With PET-OMat-S (machine-learned potential), we obtain for BiCuLi2 (F-43m, cubic) an average volume per atom of 17.4 Å3/atom.

With PBEsol, we obtain for Ag2BaZn (R-3m, rhombohedral) a C13 of 23.19 GPa, a C33 of 60.86 GPa, a C44 of 12.61 GPa, a ħω_p (directional average) of 5.120 eV, an unscreened plasma energy in the basal plane of 5.779 eV and a c-axis unscreened plasma energy of 3.442 eV.

With GW (G0W0 from r2SCAN), we obtain for CuSSe2SnY (Cc, monoclinic) (+2.4% (100) biaxial strain, out-of-plane dimension fixed) a theoretical energy gap of 1.76 eV.

With GAM, we obtain for As2GaIn3N2 (Cm, monoclinic) (-1% (010) biaxial strain) an energy difference ΔE with respect to the unstrained lattice of 1.969 meV per atom and a mean in-plane normal stress in the tension-positive convention of -1.382 GPa.

Calculations on CaGePPd2 (I4mm, tetragonal) with PBEsol yield a room-temperature resistivity of 29.9 μΩ·cm.

With r2SCAN, we obtain for MgSc3O (Pm-3m) a unit-cell parameter a of 4.479 angstrom, a volumetric mass density of 3.237 g/cc and a mean nearest-neighbour (NN) spacing of 2.425 angstrom.

With HSE06, we obtain for AlGa2N4Sc (Cmmm, orthorhombic) (+2% (010) biaxial strain) an average volume per atom of 9.8 Å3/atom.

Calculations on NbSi4C5 (I-4m2) with r2SCAN (remark: without LO-TO splitting) yield a highest-frequency Γ mode without LO–TO splitting of 869 cm⁻¹.